DFT results

Cu₂Y₂Mg₂As₃P in Cm; PBEsol (remark: doubtful: the gap is so narrow that the bands may be inverted); mh* (harmonic average over directions) 0.235 m_e
Y-Ru compound YRu in Pm3̄m; HSEsol+SOC; average DOS within approximately ±0.2 eV of the Fermi level 0.474 states/eV per atom; Fermi velocity averaged over the Fermi surface 9.238 10⁵ m/s; Hill shear modulus 57.62 GPa; polycrystalline Young's modulus (Hill) 150.5 GPa; elastic constant C11 241.4 GPa; elastic constant C12 73.56 GPa
Zr-Ni-Cu compound Zr₄NiCu₃ in P4/mmm; optB86b-vdW; average DOS within approximately ±0.2 eV of the Fermi level 1.236 states/eV per atom
TaNb2Se6H3 in Cm; rVV10 (remark: doubtful); CBM effective mass 0.62 m_e
gallium niobate (GaNbO₄) in I4₁md; PET-MAD-S 1.6 (machine-learned potential); bulk modulus B0 214 GPa
V-Pt-Ni compound VPt₂Ni₂ in C2/m; r²SCAN; volume per atom 12.9 Å³/atom
Ba-Bi compound Ba₂Bi₃ in Immm; MACE-MPA-0 (machine-learned potential) (remark: without LO-TO splitting); highest optical phonon frequency at Γ 94 cm^-1
LaOH in R3̄m, in the unit cell of AcOH; r²SCAN (remark: without LO-TO splitting); highest optical phonon frequency at Γ 741 cm^-1
B₄AsSb₃ in R3m; HSEsol+SOC; calculated energy band gap 1.11 eV
Cs₂TeBr₄I₂ in I4/mmm; LAK; volume per atom 40.8 Å³/atom
BiYO₂I₂ in P4mm, +3% (001) biaxial strain; HSE06+D3(BJ); volume per atom 23.4 Å³/atom
Ti-Al compound Ti₄Al₃ in I4/mmm, in the unit cell of V₄Al₃; vdW-DF-cx; average DOS within approximately ±0.2 eV of the Fermi level 1.302 states/eV per atom
aluminum indium gallium arsenide (Al₂InGa₂As₅) in Cm, -1.2% (010) biaxial strain; HSE06; calculated Eg (direct) 1.646 eV; strain energy 3.288 meV atom⁻¹; average in-plane stress (tensile positive) -1.853 GPa
LaInO3 in P63/mmc, at 16 GPa; HSE06; calculated energy band gap 4.04 eV
Ti₃WSi₃Ge in Pm; PET-OMat-S (machine-learned potential); bulk modulus B0 147 GPa
orthorhombic tridymite (SiO2) in C2221, -3% uniaxial strain along [001], other dimensions held; r²SCAN; calculated energy band gap 6.36 eV [lab value: unstrained SiO2 (phase not stated): band gap = 9.0 eV (300 K)]